First-principles data

Within DD-RSH-CAM, interstitial H (H_i) in barium indium oxide (Ba2In2O5) (Ima2) is found to have a transition level above valence band (+1/-1) of 2.97 eV and a transition level below conduction band (+1/-1) of 0.29 eV.
Within r²SCAN+U, the (110) surface of NaCo2Mo2O10H3 (C2/m) (ending in H over O, CoH (out of NaCoH) and O, from the bulk band edges) is found to have an electron affinity of 2.17 eV.
Within r²SCAN+rVV10 with HSE06 band edges, Zn vacancy in Ba2ZnBi2 (Ibam) (in the growth that favours it most) is found to have a formation energy with Fermi level in mid gap of 0.16 eV.
cubic Sn2K2O3(1 1 0) surface (a half layer of O termination above O and K2Sn2) was studied in r²SCAN, where its mean surface energy equals 0.54 J/m², its empty surface states below conduction bottom equals 0.97 eV and its mean tensile surface stress averaged over directions equals 0.0 N/m.
beta-tantalum oxide nitride(1 1 -1) surface (P2_1/c) (O termination above N) was studied in r²SCAN, where its surface energy equals 1.45 J/m2.
Within PBE0, N on O's site next to Si on Y's site in cubic Y2O3 (Ia-3) (remark: N_O–Si_Y(+5) has rearranged away from the named sites; N_O–Si_Y(+5) may not be converged) is found to have a transition level above valence band (+5/+4) of 0.98 eV.
An Al antisite on the Si site (Al_Si) in kyanite (Al2SiO5) (Wyckoff 2i, x = 0.31, y = 0.29, z = 0.67, growth conditions giving the defect its lowest formation energy) was studied in r²SCAN with HSE06 band edges (remark: further charges may be stable), where its formation energy with Fermi level in mid gap equals -0.29 eV.
CuTmAs2(1 0 2) surface (P4/nmm) (CuAs termination above Tm) was studied in r²SCAN, where its surface energy equals 0.93 J/m2.
Interstitial H (H_i) in silver indium tungsten oxide (AgInW2O8) (P2/c) was studied in r²SCAN with HSE06 band edges, where its unpaired electrons (charge +1) equals 0.00, its unpaired electrons (charge 0) equals 1 and its unpaired electrons (charge -1) equals 0.00.
Within r²SCAN+rVV10, Bi2Mg2Ba(0001) surface (P-3m1) (a half layer of Ba termination above Bi) (remark: The ionisation energy lies outside the usual range, so it may be wrong) is found to have an outer atoms move out from slab middle (Ba) of -0.49 Å.
The (0 0 1) surface of sodium tetrahydridogallate (NaGaH4) (Cmcm) (H termination above NaGaH2, from the bulk band edges) was studied in r²SCAN, where its ionization energy equals 6.88 eV.
Within r²SCAN, the (0001) surface of hcp Dy (P63/mmc) (ending in Dy over Dy) is found to have an outer atoms move out from slab middle (Dy) of -0.08 Å.
In(NH3)(NH2)F2 (P21/c) was studied in HSE, where its calculated layer band gap equals 5.45 eV.
CsMoO11N3(1 0 -1) surface (C2) (2 O termination above O (out of ON), ON, N (out of ON) and O) was studied in r²SCAN, where its filled surface states above valence top equals 0.17 eV and its tensile surface stress averaged over directions equals 0.2 N/m.
Within r²SCAN+rVV10, the (11-20) surface of MgCd4Te5 (R3m) (ending in MgCd4Te5 over MgCd4Te5, from the bulk band edges) is found to have an ionization energy of 5.59 eV.
A chemically disordered alloy of CuSc0.367Ga0.633O2 (R-3m) was studied in r²SCAN, where its volume equals 11.6 Å³/atom.
The (101) surface of LaCrSe3 (Pnma) (ending in Se over La) was studied in r²SCAN, where its outer atoms move out from slab middle (Se) equals 0.00 Å.
Within r²SCAN+rVV10, the (1-10) surface of C18H12F4MnN2O6 (P-1) (ending in half a plane of H over H, 2 O (out of CO2), F (out of CF), C (out of CH) and C, from the bulk band edges) is found to have an ionization energy of 4.95 eV.
Within r²SCAN+rVV10 with HSE06 band edges, F substituting for Se (F_Se) in ScSbSe3 (R3m) (Wyckoff 3a (0, 0, 0.38), at the chemical potential limit that most favors the defect) is found to have a formation energy with Fermi level in mid gap of 1.28 eV.
A chemically disordered alloy of Cr0.25Ti0.75N (Fm-3m) was studied in r²SCAN, where its formation energy equals -1.64 eV/atom.
Within HSE, an O vacancy (V_O) in akimotoite (magnesium metasilicate) (R-3) is found to have a transition level above valence band (-1/-2) of 7.81 eV and a transition level below conduction band (-1/-2) of 0.32 eV.
A self-localized electron in chalcopyrite beryllium silicon nitride was studied in r²SCAN (remark: no self-trapped carrier was found), where its trapping energy equals 0.00 eV.
Within HSE, the (001) surface of TiO(SO4) (C2/c) (ending in O over Ti, from the bulk band edges) is found to have an electron affinity of 5.88 eV.
Within r²SCAN, the (10-11) surface of calcium magnesium nitride (CaMg2N2) (P-3m1) (Mg termination above N) is found to have an empty surface states below conduction bottom of 1.02 eV and a tensile surface stress averaged over directions of 2.0 N/m.